Computed values

C2 Ge1 Si2 Sn1(11-20) (space group #156) (film thickness 5.2 Å) was studied in PET-MAD-S 1.6 (machine-learned potential), where its γ$_{surf}$ equals 1.1 J/m^2.

Within PET-OMat-S (machine-learned potential), the (100) surface of CrSnO4 (space group Cmmm) (6.5 Å film) is found to have a γ$_{surf}$ of 0.8 J/m^2.

Cd1 Hg1 S4 Zn2(11-20) (space group #156) (film thickness 7.9 Å) was studied in GGA-PBE (remark: doubtful: it includes the strain energy of another functional's geometry), where its γ$_{surf}$ equals 0.3 J/m^2.

Within GGA-PBEsol, rock-salt titanium mononitride(001) (film thickness 12.6 Å) is found to have a γ$_{surf}$ of 1.5 J/m^2.